| formula | case | functional | remark | result |
|---|---|---|---|---|
| β-Si3N4(0001) with 6.0 Si-H and 6.0 NH per nm² | Br atom (no bond to the surface; accepting 3 H bonds from N) of reacted HBr (split into Br (with no bond to the surface) and H (on N)), 0.67 nm⁻² coverage | r²SCAN ΔSCF on r²SCAN+rVV10 geometries | not checked against measurements; other products may be lower | Br 3d5/2 BE shift (reference: Br attached to H in HBr vapor) -5.90 eV; initial-state contribution to the Br 3d5/2 core-level shift relative to Br bonded to H in gas-phase HBr -3.64 eV; final-state contribution to the Br 3d5/2 core-level shift relative to Br bonded to H in gas-phase HBr -2.26 eV |
| hydroxylated m-HfO2(-111) with terminal and bridging OH coverages of 2.3 and 2.3 nm⁻² | Br atom (bonded to Si) of intact adsorbed SiBr4, 0.76 nm⁻² coverage | HSE06 ΔSCF on r²SCAN+rVV10 geometries | not checked against measurements; partly dissociated, with a bond stretched by over 18%; at best metastable, as a reacted form is lower | Br 3d5/2 BE shift (reference: Br attached to Si in SiBr4 vapor) -2.68 eV |
| a-Si2N2O terminated by NH2 (1.7 nm⁻²), OH (3.4 nm⁻²) and NH (3.4 nm⁻²) | Br atom (no bond to the surface; accepting 3 H bonds from N, accepting an H bond from O) of reacted HBr (split into Br (with no bond to the surface) and H (on N)), 0.85 nm⁻² coverage | r²SCAN ΔSCF on r²SCAN+rVV10 geometries | not checked against measurements; one small patch, and a learned potential made the glass; the surface is metastable, as it has a lower form; other products may be lower | Br 3d5/2 BE shift (reference: Br attached to H in HBr vapor) -4.98 eV; initial-state contribution to the Br 3d5/2 core-level shift relative to Br bonded to H in gas-phase HBr -2.88 eV; final-state contribution to the Br 3d5/2 core-level shift relative to Br bonded to H in gas-phase HBr -2.10 eV |